interstitial F in non-crystalline In-Zn oxide of metal ratio In:Zn = 1:1, at a site where it rests at charge -1 as a fluoride ion, with F bonded to Zn at 2.18 Å, In at 2.22 Å, In at 2.36 Å, In at 2.46 Å, Fermi level at the conduction band minimum, against ½F2; DD-PBE0 (remark: a learned potential made the glass; not checked against measurements; one site in one model); formation energy (charge -1): -3.47 eV